AlSc₂Y₂N₅ (space group R3m), -2% uniaxial strain along [1-100] by GW (G0W0@r²SCAN) → theoretical E_g (direct) 1.681 eV
Zr₂Mg₃ (space group R3̄m), +2% biaxial strain in the (0001) plane by DFT (r2SCAN) → lowest zone-centre optic mode frequency (negative when imaginary) 65.99 cm^-1
AgPtHf₄ (space group P4/mmm) by RPA@r²SCAN → formation enthalpy -0.41 eV/atom
Ba₂SeH₂ (space group P3̄m1) by DFT-PBEsol → lowest zone-centre optic mode frequency (negative when imaginary) 71.90 cm^-1, direction-averaged optical dielectric constant 4.618, zero-frequency electronic refractive index (directional average) 2.149, birefringence Δn (n_e − n_o) -0.005